First-principles data

r2SCANh gives Ga26AlN27 (Fm-3m) a volume of 9 Å³/atom.
r2SCAN0 gives Sr7PdSn8F48 (strontium palladium tin fluoride) (#225) a density of 3.31 g/cm³ and an energy above competing phases of 15 meV/atom.
r2SCAN+rVV10 gives Hg5Tl7 intermetallic (#12) a density of 12.35 g/cm³, an energy above competing phases of 8 meV/atom, a cohesive energy of 1.69 eV/atom and a states at Fermi level of 0.46 per eV per atom.
DFT-r2SCAN gives the (110) face of Mn3Ni12As (manganese nickel arsenide) (#229) a surface energy of 2.1 J/m2.
DFT-r2SCAN predicts that the (331) face of Pd2AgBi intermetallic (#225) has a surface energy of 0.9 J/m2.
DFT-r2SCAN gives BaAgSF (#129) a shear modulus of 27 GPa and a Young's modulus of 69 GPa.
DFT-r2SCAN gives the (100) face of Ca7Hg(O2)8 (#1) a surface energy of 0.5 J/m2.
DFT-r2SCAN predicts that BaLaCuTe3 (Cmcm) has a formation energy of -1.5 eV/atom.
DFT-r2SCAN gives TaNbO4 (I41) a formation energy of -2.8 eV/atom.
DFT-r2SCAN gives Ni6GaTe2 (nickel gallium telluride) (#119) a magnetic moment of 0.0 μB/atom.
r2SCAN+U, at the ground state's structure gives Ca2P2Se6 (#14) an estimated depth of Ce³⁺'s 5d level below the conduction band of 0.55 eV.
DFT-r2SCAN gives Pt18Sn12Sb24F (#1) (spin-restricted) a volume of 23 Å³/atom.
DFT-r2SCAN predicts that TaOs3 intermetallic (#221) has a volume of 15 Å³/atom.
DFT-r2SCAN gives the (10-12) face of K3I2Br (#164) an ionization potential of 5.9 eV.
r2SCAN, against HSE06's band edges gives a F_i center in chalcopyrite BeSnP2 a defect's donor level, below the conduction-band bottom of 0.94 eV, a defect's acceptor level, above the valence-band top of 0.70 eV and a defect's deepest level, from the nearer band edge of 0.70 eV.
DFT-r2SCAN predicts that the (101) face of o-Ni4B3 has an adsorption energy of whole NH3 in r2SCAN of -1.27 eV.
DFT-r2SCAN gives Mg15MoSi16O48 (#8) a theoretical band gap of 1.6 eV.
DFT-r2SCAN gives the (001) face of Cr3Au5 intermetallic (#65) an adsorption energy of H by r2SCAN of -0.182 eV.
DFT-r2SCAN gives TiTaNb (Fmm2) a magnetic moment of 0.0 μB/atom.
r2SCAN+rVV10 gives HfAsTe (#71) an energy of the cheapest swap of two unlike atoms of 0.99 eV.
DFT-HSE06 gives MgCd2S3 (magnesium cadmium sulfide) (#36) a theoretical band gap of 3.0 eV.
DFT-r2SCAN predicts that the (310) face of ordered Ag2Te0.5Se2.5 (#87) has a work function of 5.2 eV.
r2SCANh gives Ca8Ta11SbO38 (P2) a magnetic moment of 0.0 μB/atom.
DFT-r2SCAN gives the (10-10) face of Ti2InN MAX phase (remark: on (10−10), next to Ti) a barrier to splitting adsorbed H2 in r2SCAN of 0.26 eV and a transition-state energy for splitting H2 in r2SCAN of 0.00 eV.
DFT-HSE06 gives In2HfO5 (Cmcm) a theoretical least direct gap of 4.16 eV.
DFT-r2SCAN gives the (0001) face of Hf2CBi (#194) (remark: on the Hf side of (0001), next to Hf) a barrier to splitting adsorbed NH3 in r2SCAN of 0.43 eV, an energy of NH3's fragments side by side in r2SCAN of -3.47 eV and a transition-state energy for splitting NH3 in r2SCAN of -0.663 eV.
r2SCAN+rVV10 predicts that AuSiP (#160) has a magnetic moment of 0.0 μB/atom.
r2SCANh predicts that Mg8Hg7Zn16SnS32 (#111) has a volume of 22 Å³/atom.
DFT-PBEsol gives the (010) face of Nb12InSn3 intermetallic (#47) a surface energy of 2.2 J/m2.
DFT-r2SCAN gives the (111) face of Ca2MgCu2 intermetallic (#15) a work function of 2.7 eV.
a fit to the RPA's screening (on r2SCAN's bands) gives Pb8Zr5Ti3O24 (lead zirconium titanium oxide) (#6) an inverse range of the screening of 1.35 Å⁻¹.
DFT-r2SCAN gives the (112) face of LaMg6Zn2 intermetallic (#123) an adsorption energy of whole H2 in r2SCAN of -0.15 eV.